First-principles data

Calculations on a Si dangling bond (backed by two Ge and one O) with Sb in place of the Si near the interface of HfO2/SiO2 on Si0.75Ge0.25(001) strained to Si (interface 4: lower (001) face of Si₀.₇₅Ge₀.₂₅ abutting SiO₂, 0.4 Å into Si₀.₇₅Ge₀.₂₅) with HISS (remark: one site in one model; shallow levels aren't counted) yield a charge state stable throughout the band gap of Si₀.₇₅Ge₀.₂₅ of 0.00 e.